{"formula": "Li2Ga2SO3", "sg": "Pc", "xc": "DFT-PBEsol", "mean distance from O to its 4 nearest neighbours [Å]": 1.946, "mean distance from S to its 4 nearest neighbours [Å]": 2.301}
{"formula": "LiAgGa2Te4", "sg": "I-4", "case": "K substituting for Ag, 1 in 4", "xc": "DFT-PBEsol", "calculated widest gap near the Fermi level [eV]": 1.063, "calculated gap between filled and empty levels [eV]": 1.063}
{"formula": "Ge2SSe", "case": "2D sheet", "xc": "DFT (LDA)", "ionization energy [eV]": 4.60}
{"formula": "Heusler Co2MnGa", "case": "neutral cobalt on the gallium site (Co_Ga), 32-atom host supercell", "xc": "DFT-PBEsol", "mean outward shift of the defect site's first shell of neighbours [Å]": -0.057, "largest shift of a host atom [Å]": 0.057}
{"formula": "MgZnSnGeO6", "sg": "R3", "xc": "MACE-MPA-0 (machine-learned potential)", "formation energy [eV/atom]": -1.97}
{"formula": "Ti2InN", "sg": "P63/mmc", "case": "Pb substituting for In, 1 in 8", "xc": "DFT (LDA)", "remark": "doubtful: it includes the strain energy of another functional's geometry", "substitution energy [eV]": 0.62}
{"formula": "hexagonal AuCuSn2(11-20) slab", "sg": "P-6m2, #187", "case": "8.5 Å thin film", "xc": "DFT-PBEsol", "work function [eV]": 4.51}
{"formula": "monoclinic sodium aurate(100) slab", "sg": "C2/m, #12", "case": "6.0 Å thin film", "xc": "PBE0@PBE", "ionization energy [eV]": 7.37}